Simulation summary

reduced-density amorphous InGaZnO$_4$ (ρ = 4.75 g cm⁻³), O atom (bonded to 1 In, 1 Ga and 1 Zn; 3.80 Å from the defect) at interstitial H (charge -1; as a hydroxyl; nearest metals Ga at 2.4 Å, In at 2.5 Å, In at 2.6 Å, In at 2.8 Å and Ga at 3.0 Å) | r²SCAN (remark: such values missed their lab check; a learned potential made the glass; it may ionize in a larger cell; metals trap two of the electrons, and in HSE06 such forms are almost never as stable as charge +1) | C_Q(¹⁷O): 4.55 MHz | η (EFG): 0.61